Computed values

r²SCAN gives triclinic Ba3(O2)4 (P-1, #2) an E_f of -1.67 eV per atom.
r²SCAN+U predicts that orthorhombic FeCrO(PO4) (Pnnm, #58) has an E_f of -2.23 eV per atom.
r²SCAN gives TlV8Se14S2 (Pmm2) an E_f of -0.85 eV per atom.
HSE06 predicts that orthorhombic Cd3SiO4F2 (Cmc2_1, #36) has an E_f of -2.02 eV per atom.
r²SCAN predicts that monoclinic Nd5CSe4 (C2/m, #12) has an E_f of -1.81 eV per atom.
HSE06 predicts that monoclinic Na15Sc7Ir8O30 (C2/m, #12) has an E_f of -1.96 eV per atom.
r²SCAN gives hexagonal ScHfTi2N4 (P6_3mc, #186) an E_f of -1.97 eV per atom.
r²SCAN gives monoclinic SrLaZnSbO6 (Pc, #7) an E_f of -2.56 eV per atom.
HSE06 predicts that tetragonal MgP2H4 (I-42d, #122) has an E_f of -0.23 eV per atom.
r²SCAN+rVV10 gives Ta8As3Se (P4mm) an E_f of -0.46 eV per atom.
r²SCAN predicts that tetragonal BaSrSc8Ru6Sb2 (P4mm, #99) has an E_f of -0.77 eV per atom.
r²SCAN gives rhombohedral CuSc3SiS7 (R-3, #148) an E_f of -1.51 eV per atom.